First-principles data

1. initially bare cubic TaN(100), then modified (N replaced by O: 7.8 per nm²), recoil ejection of O from the surface, 9.367 eV primary knock-on atom O in the topmost position, 2 O–Ta bonds to the slab, directed along the normal toward vacuum, 0.77 nm² cell, 0 K, one simulation: r²SCAN molecular dynamics site-projected magnetic moment of the O (atomic spheres) at 5.24 fs 0.00 Bohr magnetons, site-projected magnetic moment of the O (atomic spheres) at 11.57 fs 0.00 Bohr magnetons, site-projected magnetic moment of the O (atomic spheres) at 20.23 fs 0.98 Bohr magnetons, site-projected magnetic moment of the O (atomic spheres) at 29.6 fs 1.18 Bohr magnetons, site-projected magnetic moment of the O (atomic spheres) at 44.1 fs 1.33 Bohr magnetons, site-projected magnetic moment of the O (atomic spheres) at 60.89 fs 1.37 Bohr magnetons
2. pristine monoclinic ZrO$_2$($\bar{1}$11), recoil ejection of O from the surface, kick 50° from the outward normal at a random open azimuth to the outermost O, which has 2 O-Zr bonds to the surface, 1.33 nm² cell at 0 K, single trajectory after a 16.78 eV recoil: r²SCAN molecular dynamics site-projected magnetic moment of the O (atomic spheres) at 5.82 fs 0.00 Bohr magnetons, site-projected magnetic moment of the O (atomic spheres) at 12.09 fs 0.00 Bohr magnetons, site-projected magnetic moment of the O (atomic spheres) at 18.98 fs 0.77 Bohr magnetons, site-projected magnetic moment of the O (atomic spheres) at 28.28 fs 0.92 Bohr magnetons, site-projected magnetic moment of the O (atomic spheres) at 40.44 fs 1.08 Bohr magnetons, site-projected magnetic moment of the O (atomic spheres) at 54.45 fs 1.18 Bohr magnetons
3. initially clean Al(110) with 4.4 O atoms added per nm², recoil ejection of O from the surface, 10.63 eV primary knock-on atom O in the topmost position, 2 O–Al bonds to the slab, directed along the normal toward vacuum, 0.90 nm² cell, 0 K, one simulation: r²SCAN molecular dynamics site-projected magnetic moment of the O (atomic spheres) at 62.41 fs 1.25 Bohr magnetons, site-projected magnetic moment of the O (atomic spheres) at 79.08 fs 1.29 Bohr magnetons, site-projected magnetic moment of the O (atomic spheres) at 100.08 fs 1.33 Bohr magnetons